Within LDA, the (0001) surface plane of BaPb3 (space group R-3m) (film thickness 5.7 Å) is found to have an average nearest-neighbor distance ⟨d_NN⟩ of 3.268 Å, a film thickness (nucleus to nucleus) of 3.547 Å and a minimum atomic pair distance r_min of 3.144 Å. A neutral Se-on-S antisite (next to 3 Zr) in ZrSnS2Se2 (space group P3m1) (24-atom cell, from the pure elements) was studied in LDA (remark: doubtful: it includes the strain energy of another functional's geometry), where its energy of formation equals 0.53 eV.